Formula, Symmetry, System, Functional, Remark, Valence band maximum below the vacuum level [eV]
Sn2PtS4Se2, Cm, "sheet, 2 layers", rev-vdW-DF2, doubtful, 6.27
Bi3InS6, P21/m, "(010)-oriented surface, d_slab = 4.0 Å", DFT (r2SCAN), -, 5.72
Sr2ZnNAs, P21/m, "(010)-oriented surface, d_slab = 4.0 Å", hybrid DFT (HSE06), -, 3.33
VSnS4, Pmn21, "nanosheet, number of layers: 1", HISS, doubtful: this k-mesh is coarse for a metal, 6.99
cotunnite-type MnF2, Pnma, "(001)-oriented surface, d_slab = 13.7 Å", DFT (PBEsol), not the ground state, 5.47
Sc2CS, P63/mmc, "(11-20)-oriented surface, d_slab = 3.4 Å", N12, -, 4.01
RbGeO6I, P312, "(11-20)-oriented surface, d_slab = 5.1 Å", DFT (r2SCAN), -, 6.10
Pb3Sn2S2Se3, R3m, "(11-20)-oriented surface, d_slab = 6.3 Å", DFT (PBEsol), "doubtful: the cells may differ in a second way, such as a distortion that only some of them made, so their differences needn't come from the stated change", 4.32
Rb2Cd2OSe2, C2/m, "(010)-oriented surface, d_slab = 10.6 Å", DFT (LDA), -, 4.85
Ga4AlAs3Sb2, R3m, "(11-20) surface, 6.2 Å film", DFT (r2SCAN), -, 5.15
GaAl2As3, Cmc21, "(010)-oriented surface, d_slab = 10.4 Å", hybrid DFT (HSE06), -, 5.65
Cs2PbBr4, C2/m, "(100)-oriented surface, d_slab = 6.2 Å", DFT (r2SCAN), -, 5.27
ZrSnS4, C2/m, "nanosheet, 2L", r2SCAN+rVV10, -, 6.96
BeHg5Te6, Cm, "(010)-oriented surface, d_slab = 6.7 Å", HSEsol, -, 5.49
Ga3As2Sb, Cmc21, "(110)-oriented surface, d_slab = 12.1 Å", DFT (PBEsol), -, 4.84
Pb6Se5, C2/m, "(010) surface, 6.3 Å film", DFT (r2SCAN), -, 4.91